DFT results

When SiO2 [Ama2] is calculated with HSE06@PBE, the computed bandgap energy is 7.58 eV. Experimentally, SiO2 (phase not stated) has a band gap of 9.0 eV (300 K).

When trigonal Al₄Ga₂NSb₅ [P3m1, #156] is calculated with HSE06, the computed bandgap energy is 0.00 eV.